Calculated properties

crystal, symmetry, system, theory, remark, result
α-quartz silica, -, "Sn-S pair (Sn_Si–S_O), net spin moment: 1 μB for charge +3, 0 μB for charge +2, metastable defect configuration for charge +2", DD-r2SCAN, "it has rearranged away from the named sites; one charge is never the lowest (negative U); an unsure charge correction; such barriers missed their lab check, and real ones can be far lower", classical barrier for hole capture at charge state +2 (configuration-coordinate diagram) 0.47 eV; Marcus barrier height for hole trapping at the defect with charge +2 0.43 eV
amorphous In-Zn oxide (In:Zn = 1:3), -, "O atom (bonded to 1 In and 3 Zn; 2.81 Å from the defect) at an O vacancy with one H 3.2 Å away (charge -1; as H on metal; the missing O was bonded to 4 Zn; the metals nearest to the vacant site are Zn at 1.5 Å, Zn at 1.6 Å, Zn at 2.0 Å, Zn at 2.7 Å and Zn at 3.2 Å)", LAK on r2SCAN geometries, "such values missed their lab check; a learned potential made the glass; it may ionize in a larger cell; metals trap two of the electrons, and in HSE06 such forms are almost never as stable as charge +1", ¹⁷O quadrupole coupling C_Q (eQV_zz/h) -1.92 MHz
anatase TiO2 supercell of 16 formula units with 1 La and 1 V substituting for Ti, -, "most stable configuration found, fully relaxed cell", r2SCAN+rVV10, this method missed its lab check; the rutile cell is partly reconstructed; the rutile cell can't hold a distortion that may lower it; these methods wrongly put other TiO2 phases below rutile, ΔE vs. rutile -2.6 meV per formula unit
amorphous gallium-zinc oxide (1:1 Ga:Zn), -, "O atom (bonded to 3 Ga at 1.85 to 1.87 Å), undefected host, quenched structure no. 5", r2SCAN with semicore states, such values missed their lab check; a learned potential made the glass, ¹⁷O quadrupole coupling C_Q (eQV_zz/h) 5.42 MHz
gas-phase reaction Sn(CH3)2Cl2 + HCl → Sn(CH3)Cl3 + CH4, -, -, PBE0-D3(BJ)//ωB97X-D3(BJ), the same calculation in ωB97M-V missed its lab check on activation energies, "Δ‡H at 298 K (singlet PES, referenced to separated reactants) 100.2 kJ mol⁻¹"
Rh(100) surface under thermal ALD of Rh with [RhCl(CO)2]2 and SiH4 supplied in turn, -, "doses: 10 Pa for 2 s then 100 Pa for 10 s, with 5 s purges", a mean-field microkinetic model on rev-vdW-DF2 (worse than guessing on published processes), "this model missed its lab check; the model has no sink for the precursor's carbon, so any that stays limits growth; some by-products' volatility is assumed; by-products leave only because the model's crowding weakens their binding; self-limited growth, with solid RhSi favoured", net Rh deposition per ALD cycle at 100 °C 7.1 atoms/nm²
a free-standing (100) film of 8 cation layers cut from tetragonal (P42/nmc) ZrO2, -, "indexed on a 3.6 × 3.6 × 5.2 Å cell, with 1 NH3 taken up on each face per 37 Å² cell", r2SCAN+rVV10, not checked against measurements; it may have no barrier to the lower form; only metastable, average M–NH2 bond length for surface NH2 coordinated to 1 cation 2.12 Å; average q_Bader of surface NH2 bound to 1 cation -0.62 e; avg. bond length of surface O (CN = 3) 2.11 Å; average q_Bader of surface O bound to 3 cations -1.31 e; average M–OH bond length for surface OH coordinated to 2 cations 2.20 Å; average Bader charge of surface OH bonded to 2 cations -0.73 e
"amorphous mixed oxide of indium, gallium and zinc in the atomic proportions 3:1:1", -, "O atom (bonded to 2 In and 1 Ga at 1.82 to 2.33 Å), undefected host, quenched structure no. 5", LAK on r2SCAN geometries, such values missed their lab check; a learned potential made the glass, ¹⁷O quadrupole coupling C_Q (eQV_zz/h) 5.01 MHz
aluminum nitride, -, "vacancy-Zn pair (V_Al–Zn_Al), charge 0, spin 1, about Cs symmetry, nucleus: N with 3 Al at 1.89 Å, with the most spin", DD-PBE0 on HSE06 geometries, the ground state is unsure; may be spin-contaminated, ¹⁴N isotropic hyperfine coupling constant 12.8 MHz; ¹⁴N dipolar HFCC A_dip (A∥ = A_iso + 2A_dip) 19.0 MHz; CQ(¹⁴N) 5.78 MHz; N↑ − N↓ in the atom's Voronoi cell 0.858 electrons
amorphous indium-gallium oxide (1:1 In:Ga), -, "In atom (neighbours O at 2.10, 2.13, 2.14, 2.15 and 2.25 Å; nearest metal In at 3.17 Å; 7.23 Å from the defect) at an O vacancy holding one H (charge 0; as H on metal; the missing O was bonded to 2 In and 1 Ga; nearest metals Ga at 2.0 Å, In at 2.0 Å, In at 2.1 Å, In at 3.7 Å and Ga at 3.7 Å)", LAK on r2SCAN geometries, a learned potential made the glass; it may ionize in a larger cell; this form is never the stable one in HSE06, s-like net spin within the atom's PAW radius 0.003 electrons; np↑ − np↓ within the atomic PAW sphere 0.000 electrons; d spin density integrated over the atom's PAW sphere 0.000 electrons
"the aqueous conversion of [La(C6H5O2)(H2O)8]²⁺ (tricapped trigonal prismatic, singlet, ligand bound by 1 phenolic O, protonated at phenolic O) to [La(C6H5O2)(H2O)7]²⁺ (square antiprismatic, singlet, ligand bound by 1 phenolic O, protonated at phenolic O)", -, "balanced by liquid water; ligand, in any protonation state: catecholate", ωB97M-V/SMD//B3LYP-D4 with no outer waters, not checked against measurements, ΔG°(25 °C) -5.9 kJ mol⁻¹
clean Si(100)-p(2×2) with buckled dimers, -, "O atom (in O4Ru; bonded to Ru, and to Si of the surface; O-Ru 2.01 Å, O-surface Si 1.63 Å; one of 2 alike) of reacted RuO4 (inserted into a surface Si-Si bond), areal coverage of 0.85 per square nanometer", r2SCAN on r2SCAN+rVV10 geometries, other products may be lower, "net Bader charge of the oxygen atom in the ground state -1.30 e; QTAIM charge of O in the presence of the core hole, including the hole's charge -0.82 e; ΔN_Bader of the adsorbate (core-hole state minus ground state, overestimates charge transfer) 0.42"
ScF3 bulk, Pm-3m, etch reaction ScF3(s) + 2 H2O(g) → ScF(OH)2(g) + 2 HF(g), RPBE//r2SCAN+rVV10, only r2SCAN+rVV10 has a lab check's verdict, overall reaction energy per removed atom 3.76 eV
LaF3(0001) surface, -, "ligand transfer F* + B(CH3)3 → CH3* + BF(CH3)2, which hands CH3 to a top La atom (originally bonded to 9 F), 1.33 nm^2 surface supercell", r2SCAN+rVV10, the saddle covers only a later part of the step, "r(C-La) at the TS, bond formed 3.01 Å; r(B-F) at the TS, bond formed 1.39 Å; boron-carbon distance in the transition-state geometry, for the bond that breaks 2.57 Å; fluorine-lanthanum distance in the transition-state geometry, for the bond that breaks 5.64 Å; lower bound for the TS imaginary mode (magnitude) 239 cm^-1"
IrO2, P42/mnm, Mn on O's site, RPBE on r2SCAN geometries, not checked against measurements, "defect formation energy of dissolved Mn, chemical potentials set by bulk Mn and O2 3.53 eV"
electron-impact dissociative attachment of HfCl4(PH3) gas forming HfCl3(PH3) and Cl⁻, -, -, CCSD(T)//ωB97X-D3(BJ), not checked against measurements, thermochemical threshold at 0 K 1.57 eV
AlH(CH3)2* dissociation to AlH(CH3)* and CH3* on the Al-terminated Al3Ti(110) surface at a precoverage of 8.6 Br nm⁻², -, cell cross-section 1.4 nm^2, harmonic transition-state theory on rev-vdW-DF2, "this method missed its lab check on clean surfaces' barriers; the surface itself rearranges; the layer rearranges into a lower form than its reference; an adsorbed state may be short-lived; the layer has a lower arrangement that the search missed; the barrier may be far too high, as the path may not begin at the reactant's lowest pose; counts from the reactant's rearranged layer; may include a further rebuilding of the surface; only an estimate, as no saddle converged", log10 of the forward rate coefficient in s⁻¹ at 200 °C -4.5; log10 of the forward rate coefficient in s⁻¹ at 300 °C -1.8; log10 of the forward rate coefficient in s⁻¹ at 400 °C 0.1
Zr(CH3C(CH2)CH3)CpCl2 adsorbed on Al-terminated D023-ZrAl3(110), -, -, rev-vdW-DF2, "a bond is so stretched that an adsorbate may be little more than its pieces; some starts fell apart, so it may be short-lived", Bader net charge Q_ads -1.94 e; work function shift on adsorption at 1 adsorbate per 2.45 nm² -0.20 eV; maximum harmonic vibrational wavenumber of the adsorbate 3156 cm^-1
"layered hexagonal GaN co-doped with 4.17 cat% Sr and 4.17 cat% Zr, held flat", -, "relaxed lattice parameters and positions (zero stress), one Ga44Sr2Zr2N48 SQS, no configurational averaging", HSE06 on r2SCAN+rVV10 geometries, this method missed its lab check, calculated electronic band gap (counting any defect levels) 2.54 eV
indium nitride, -, "Ar interstitial, each chemical potential set to the energy per atom of the pure element", HSE, an unsure finite-size correction; a lower state may be missing; not checked against measurements, defect formation energy E^f for a mid-gap Fermi level 6.39 eV; ground-state defect charge for EF − EV = Eg/2 0.00 e; formation energy at the VBM for charge state 0 6.39 eV
"Si-substituted Zn0.67Mg0.33O in the rocksalt structure (cation-site occupancy: 2.08% Si, 2.08% compensating vacancies)", -, "relaxed lattice parameters and positions (zero stress), one Zn30Mg16SiO48 SQS, no configurational averaging", HSE06 on r2SCAN+rVV10 geometries, not checked against measurements, "VBM relative to wurtzite, aligned at the anions -0.18 eV; LUMO level relative to the wurtzite phase's LUMO, aligned at the anions 0.59 eV"
bare bixbyite In2O3(111), -, "F atom (bonded to 2 In of the surface) of reacted F2 (split into 2 × F (on In)), coverage 0.56 per nm²", r2SCAN ΔSCF on r2SCAN+rVV10 geometries, not checked against measurements; other products may be lower, F 1s BE shift (reference: F attached to F in F2 vapor) -7.89 eV; initial-state F 1s CLS vs F bonded to F in F2(g) -4.64 eV; final-state term of the F 1s CLS (ref. F bound to F in gas-phase F2) -3.25 eV
amorphous gallium-zinc oxide (1:2 Ga:Zn), -, "Zn atom (neighbours O at 1.93, 1.96 and 2.03 Å; H at 1.60 Å; nearest metal Zn at 2.91 Å; 1.6 Å from the defect) at an O vacancy holding two H (charge 0; as two H on metals; the missing O was bonded to 4 Zn; nearest metals Zn at 1.6 Å, Zn at 1.8 Å, Zn at 2.3 Å, Zn at 2.6 Å and Zn at 3.4 Å)", LAK ΔSCF on r2SCAN geometries, not checked against measurements; a learned potential made the glass, zinc 2p core-level binding energy minus its mean value in the film without defects 0.11 eV
rock-salt BaO with 1 Ca for Ba in 16 formula units, -, "stress-free, space group R3m, pseudocubic axes a ≤ b ≤ c", DFT-LDA, not checked against measurements, cell length a 5.403 Å; b-axis lattice constant 5.403 Å; lattice parameter c 5.403 Å; V/Z 39.44 Å3
cubic Mo3Al, Pm-3n, Ag substituting for Mo, r²SCAN, -, q_Bader(Ag) -0.86 e; magnetic moment on the Ag atom 0 Bohr magnetons; relaxation volume 3.4 Å3; minimum Ag-Mo distance 2.60 Å; minimum Ag-Al distance 2.74 Å
clean NiO(100) surface, -, "reaction Ni* + 2 HCl(g) + 2 pyridine(g) → Ni vacancy holding 2 H + NiCl2(py)2(g) (py = pyridine) at a top Ni atom (originally bonded to 5 O), 1.38 nm^2 surface supercell", RPBE//r2SCAN+rVV10, not checked against measurements; a structure isn't fully relaxed; another spin state is close in energy, overall reaction energy per removed atom -1.55 eV
"initially bare α-Al2O3(0001), then modified (added HCl: 0.7 per nm²)", -, "recoil ejection of Cl from the surface, kick along the outward normal to the Cl atom, which has 1 Cl-Al bond to the surface and is outermost, 1.37 nm² cell at 0 K", r2SCAN molecular dynamics, "not checked against measurements; it probably comes clear as an ion, and the cost of making it neutral is counted", threshold energy for recoil ejection 6.59 eV; recoil-threshold to frozen-atom-removal energy ratio 1.18
single Pt atom adsorbed at a close-packed step of Ta(110), -, -, transition-state theory on r2SCAN+rVV10 with PBEsol's prefactor, this method missed its lab check on barriers; the slab's magnetism may be an artefact, "hopping rate per path along the step edge, at its foot, at 25 °C 35 s⁻¹; hopping rate per path along the step edge, at its foot, at 100 °C 4900 s⁻¹; hopping rate per path along the step edge, at its foot, at 250 °C 1.4e+06 s⁻¹; hopping rate per path along the step edge, at its foot, at 400 °C 3.1e+07 s⁻¹"
vitreous MgSiO3, -, "one N2 molecule, at one cell's bottleneck, in a ring of 3 Mg, 3 Si and 6 O atoms, centred 1.32 Å from the nearest atom of the undisturbed glass, closest contact N to Mg 2.33 Å", PBE0-D3(BJ) on r2SCAN+rVV10 geometries, "not checked against measurements; a learned potential made the glass; bonds of the glass change; a lower path may be missing; the top is approximate, as no saddle converged", "bottleneck energy of the easiest permeation path through the glass, relative to the permeant in vacuum 3.33 eV; diffusion barrier (highest point on the lowest-barrier path through the glass, relative to the lowest-energy site) 3.28 eV"
La-doped HfO2/SiO2/Si(001), -, added F atom (bonded to 1 Si at 1.66 Å and 2 La at 2.67 to 2.68 Å; at the SiO2/HfO2 interface nearest the channel's upper face) at an O vacancy with added F (charge +1; at the SiO2/HfO2 interface nearest the channel's upper face) in a stack, r2SCAN ΔSCF on HSE06 geometries, atoms' shifts narrowly missed their lab check; one small model of the interface; a final state kept from drawing electrons into an empty level, Si-VBM-referenced F 1s binding energy Eb with single-line calibration to experiment 687.90 eV
product complex of the vapor-phase ligand redistribution TaCl5 + GeH4 → TaHCl4 + GeH3Cl, -, 2S+1 = 1, r2SCAN-D4//ωB97X-D3(BJ), not checked against measurements, enthalpy relative to the separated reactants at 298 K 44.2 kJ mol⁻¹
monoclinic HfO2, P21/c, "Lu on Hf's site next to Nb on Hf's site, charge +1, spin 1/2, about C1 symmetry, nucleus: O with 1 Nb at 1.89 Å, 1 Hf at 2.21 Å and 1 Lu at 2.21 Å, 2.85 Å from the atom with the most spin", r2SCAN on HSE06 geometries, in a test radical the isotropic part was over 25% off the all-electron value, isotropic part of the ¹⁷O hyperfine tensor -6.79 MHz; A_dip(¹⁷O) (A∥ = A_iso + 2A_dip) -5.58 MHz